- Mo Σ5(310) grain boundary with C at interstitial site 1: r²SCAN (VASP, on a learned potential's structure, cutoff ev: 450, mesh ang: 32, semicore: True) segregation energy per defect -2.47 eV, grain boundary energy (GBE) -0.65 J m-2